Simulation summary

[HSE06] InAl3Te4 (I-42m, No. 121) (remark: doubtful: the cell and its end members may not have kept one structure): energy of mixing from InTe and AlTe in the I4/mcm structure = 95.40 meV/atom
[PET-OMat-S (machine-learned potential)] AlIn3Te4 (I422) (remark: doubtful: the cell and its end members may not have kept one structure): energy of mixing from InTe and AlTe in the I4/mcm structure = 92.63 meV/atom